H/Si(110) (1 ML, one H on each top Si), surface Si atom (bonded to 4 Si, and to Ru of the adsorbate; 1.9 Å below the adsorbate-free surface's top heavy atom) beside reacted RuO4 (split into HO3Ru (with H from the slab, on Si) and O (on Si)), coverage 0.80 per nm² by HSE06 ΔSCF on r2SCAN+rVV10 geometries (remark: its lab check passed, but had no case like this; other products may be lower) → EB(Si 2p3/2) (adsorbate-free surface E_vac = 0, calibrated to one experimental line) 104.34 eV, Si 2p3/2 binding energy shift relative to the substrate peak 0.38 eV